Compound	Case	Functional	Remark	Transition-state energy relative to the gas-phase reactant [eV]
dissociation of adsorbed HBr into Br* and H* on Mo(110) at a Br precoverage of 6.2 nm⁻²	simulation cell of 1.12 nm² in the surface plane	rev-vdW-DF2	this method missed its lab check on clean surfaces' barriers; any barrier to entering the layer is left out; the saddle is mainly another motion than the bond's breaking	-0.39
bond scission CH₃CH₂OH(a) → CH₂CH₂OH(a) + H(a) on Ru(0001) with an ethylbenzene adlayer of 1.3 molecules/nm²	1.59 nm² cell, PhEt: ethylbenzene	RPBE//rev-vdW-DF2	any barrier to entering the layer is left out	1.54